First-principles data

| compound | method | remark | segregation energy relative to the most stable site in bulk Rh (negative = favourable) [eV] |
|---|---|---|---|
| boron diffusing along a symmetric Σ3 (111)[1-10] tilt boundary in FCC rhodium | RPBE | the same calculation in r2SCAN missed its lab check | 0.00 |